DFT results

We ran PBE0-1/3 on CsYCdBr6 (P312) and found that its C33 is 11.73 GPa, its C44 is 4.38 GPa, its Poisson's ratio (Voigt–Reuss–Hill average) is 0.328, its aggregate compressional wave velocity VP is 2.225 km s⁻¹, its polycrystalline shear wave velocity is 1.125 km s⁻¹ and its Debye temperature (elastic) is 108.6 K.
When Ba2SiO4 (Fddd, #70) is calculated with optB88-vdW, the calculated band gap is 4.05 eV.
We ran DFT (PBEsol) on ordered In0.75Al0.25As (P3m1, #156) and found that its V/N is 26.8 Å3/atom.
We ran hybrid DFT (HSE06) on Zr2Mo3Al (R-3m) (remark: doubtful: it includes the strain energy of another functional's geometry) and found that its formation energy per atom is -0.23 eV atom⁻¹.
We ran DFT (PBEsol) on LuMo2Si2 (I4/mmm) and found that its formation energy per atom is -0.49 eV atom⁻¹.
When Mg2NBr (R3m, #160) is calculated with DFT (PBEsol), the formation energy per atom is -1.05 eV atom⁻¹.
When LaYRu2Ge2Si4 (Amm2, #38) is calculated with DFT (r2SCAN), the V/N is 18.1 Å3/atom.
We ran PBEsol+SOC on ZnCu7 (Fm-3m, #225) and found that its average DOS within approximately ±0.2 eV of the Fermi level is 0.312 states/eV per atom.
We ran HSE03 on SrMgAgSn2 (I-4m2, #119) (uniaxial strain ε = +1.5% along [001]) and found that its min. optical phonon freq. at Γ (imag. as negative) is 44.92 cm^-1.
We ran r²SCAN+rVV10 on Bi3InSe3Te3 (R3m, #160) and found that its calculated band gap is 0.59 eV.
When Ag2HgSnS2Se2 (Fmm2, #42) ((001) plane strained biaxially by +1.2%) is calculated with BEEF-vdW, the V/N is 28.3 Å3/atom.
When Sr3GaO (Pm-3m, #221) is calculated with DFT (PBEsol) (remark: without LO-TO splitting), the highest-frequency Γ mode without LO–TO splitting is 241 cm^-1.
When ordered MgMnSn0.5Si0.25Ge0.25 (Imm2, #44) is calculated with DFT (r2SCAN), the formation energy per atom is -0.18 eV atom⁻¹.
We ran vdW-DF3-opt2 on Zr2InN (R3m, #160) and found that its average DOS within approximately ±0.2 eV of the Fermi level is 0.459 states/eV per atom and its ⟨vF⟩ is 3.710 10⁵ m/s.
When Al3PAsSb (Cm, #8) (pressure: 0.5 GPa) is calculated with DD-RSH-CAM, the calculated direct band gap is 1.471 eV.
When Ag2ZrCl6 (R-3) (-2% biaxial strain in the (0001) plane) is calculated with r²SCAN+D3(BJ), the calculated band gap is 2.90 eV.
We ran mBEEF on C40 VSi2 (P6422) and found that its average DOS within approximately ±0.2 eV of the Fermi level is 0.532 states/eV per atom.
When CsTlSe (C2/m, #12) is calculated with DFT (r2SCAN), the formation energy per atom is -0.92 eV atom⁻¹.
When In2Ga3P3Bi2 (R3m, #160) is calculated with DFT (r2SCAN), the min. optical phonon freq. at Γ (imag. as negative) is 20.07 cm^-1.
When W3Rh (Pm-3m, #221) (using the W3Ag cell parameters) is calculated with DFT-LDA, the average DOS within approximately ±0.2 eV of the Fermi level is 1.037 states/eV per atom and the ⟨vF⟩ is 5.604 10⁵ m/s.
We ran PET-OMAD-S (machine-learned potential) on Al2Ga2NAs3 (Cm, #8) and found that its V/N is 19.2 Å3/atom.
When Sc2InGaN4 (P3m1) (+0.8% uniaxial strain along [0001]) is calculated with mTASK, the calculated band gap is 2.30 eV.
When TiWB (Cmcm) is calculated with DFT (PBEsol), the average DOS within approximately ±0.2 eV of the Fermi level is 0.498 states/eV per atom, the Hill-averaged shear modulus GH is 135.8 GPa, the E_Hill is 345.8 GPa, the direction-averaged ρλ is 10.64 10⁻¹⁶ Ω m², the Poisson's ratio (Voigt–Reuss–Hill average) is 0.273 and the aggregate compressional wave velocity VP is 6.244 km s⁻¹.
We ran hybrid DFT (HSE06) on Sr2AlO4 (I4/mmm) and found that its C44 is 57.31 GPa, its Poisson's ratio (Voigt–Reuss–Hill average) is 0.280, its aggregate compressional wave velocity VP is 6.402 km s⁻¹, its polycrystalline shear wave velocity is 3.542 km s⁻¹ and its Debye temperature (elastic) is 501.4 K.